Computed values

formula	functional	log10 of the forward rate constant in s⁻¹ (200 °C)	log10 of the forward rate constant in s⁻¹ (300 °C)	log10 of the forward rate constant in s⁻¹ (400 °C)	log10 of the backward rate constant in s⁻¹ (300 °C, per site at unit coverages)	log10 of the reaction probability per collision from the gas (300 °C)
surface reaction CH4* → CH3* + H* on the Ni-terminated δ-Ni2Si(100) surface (axes b < a < c)	harmonic transition-state theory on RPBE//rev-vdW-DF2	3.6	5.0	6.1	10.2	-9.5